{"formula": "Zn4N", "sg": "#221", "xc": "r²SCAN", "average volume per atom [A^3/atom]": 13.9}